With LAK on r2SCAN geometries, we obtain for a Ga atom (with a share of the trapped electrons; neighbours O at 1.89, 1.89 and 1.91 Å; nearest metal Zn at 2.40 Å; 2.42 Å from the defect) at an O vacancy holding one H (charge -1; as H on metal; the missing O was bonded to 2 Ga and 2 Zn; nearest metals Zn at 2.0 Å, Ga at 2.0 Å, Zn at 2.0 Å, Ga at 2.4 Å and Zn at 3.3 Å) in amorphous InGaZnO4 (remark: such values missed their lab check; a learned potential made the glass; metals trap two of the electrons, and in HSE06 such forms are almost never as stable as charge +1) a C_Q(⁷¹Ga) of 14.8 MHz and an asymmetry parameter η of the electric field gradient tensor of 0.64.